Simulation summary

tetragonal Pt$_{8}$In (I4/mmm, No. 139) by MACE-MPA-0 (machine-learned potential) => lowest Γ-point phonon frequency excluding acoustic modes (imaginary reported as negative) 77.16 1/cm
Ti4Co (I4/m) by GGA-PBEsol => lowest Γ-point phonon frequency excluding acoustic modes (imaginary reported as negative) 112.0 1/cm
tetragonal NaMg$_{2}$AlS$_{4}$ (I$\bar{4}$2m, No. 121) by GGA-PBEsol => lowest Γ-point phonon frequency excluding acoustic modes (imaginary reported as negative) 107.1 1/cm
MgSn2As2 (R-3m) by GGA-PBEsol => lowest Γ-point phonon frequency excluding acoustic modes (imaginary reported as negative) 67.64 1/cm
orthorhombic Au$_{4}$CuGa (Cmmm, No. 65) by GGA-PBEsol => lowest Γ-point phonon frequency excluding acoustic modes (imaginary reported as negative) 60.72 1/cm
monoclinic Ru$_{2}$O$_{5}$ (C2/m, No. 12) by GGA-PBEsol => lowest Γ-point phonon frequency excluding acoustic modes (imaginary reported as negative) 171.9 1/cm
tetragonal CaRh$_{2}$Al$_{2}$ (P4/nmm, No. 129) by GGA-PBEsol => lowest Γ-point phonon frequency excluding acoustic modes (imaginary reported as negative) 59.06 1/cm
orthorhombic Pt$_{3}$Cu$_{2}$In (Cmmm, No. 65) by GGA-PBEsol => lowest Γ-point phonon frequency excluding acoustic modes (imaginary reported as negative) 77.38 1/cm
Hf6N5 (C2/m) by GGA-PBEsol => lowest Γ-point phonon frequency excluding acoustic modes (imaginary reported as negative) 125.5 1/cm
monoclinic K$_{2}$HgSeTe (P2$_{1}$/m, No. 11) by GGA-PBEsol => lowest Γ-point phonon frequency excluding acoustic modes (imaginary reported as negative) 16.27 1/cm
tetragonal Al$_{2}$CO (I$\bar{4}$2d, No. 122) by SevenNet-l3i5+D3(BJ) (machine-learned potential) => lowest Γ-point phonon frequency excluding acoustic modes (imaginary reported as negative) 255.0 1/cm
CrMnSb2O8 (Cmmm) by GGA-PBEsol (remark: not the ground state) => lowest Γ-point phonon frequency excluding acoustic modes (imaginary reported as negative) 127.3 1/cm
hexagonal SrHOBr (P6$_{3}$mc, No. 186) by WC => lowest Γ-point phonon frequency excluding acoustic modes (imaginary reported as negative) 30.61 1/cm
monoclinic Mn$_{2}$Fe (C2/c, No. 15) by MACE-MPA-0 (machine-learned potential) => lowest Γ-point phonon frequency excluding acoustic modes (imaginary reported as negative) 133.5 1/cm
Nb4Ru5Zn (P4/mmm) by GGA-PBEsol => lowest Γ-point phonon frequency excluding acoustic modes (imaginary reported as negative) 58.06 1/cm
Zr2InAl (I4/mmm) by GGA-PBEsol => lowest Γ-point phonon frequency excluding acoustic modes (imaginary reported as negative) 126.8 1/cm